Calculated properties

PBE+D3(BJ) run on ReS3TeW (P3m1) finished: average volume per atom = 19.1 Å³ per atom